First-principles data

Si: the Si(001) surface with 4 Ge added, structure 7cc7fa; PBEsol; E_rel (start = 0): -2.21 eV